DFT results

## GaN (gallium(III) nitride), H_i–V_N complex, C3v-symmetric defect, net charge +2
PBEsol at r2SCAN's lattice results
remark: the H fills the vacancy
mean distance from H to 3 Ga neighbours (for the defect's H, 72-site cell, one k-point): 2.094 Å